LuAlH4F2 [I4/mmm] by HSE (remark: doubtful: the cell and its end members may not have kept one structure) -> mixing energy relative to LuAlF6 and LuAlH6 in the Fm-3m structure 9.871 meV atom⁻¹
LuAlH5F [I4mm] by GGA-PBEsol (remark: doubtful: the cell and its end members may not have kept one structure) -> mixing energy relative to LuAlF6 and LuAlH6 in the Fm-3m structure 0.486 meV atom⁻¹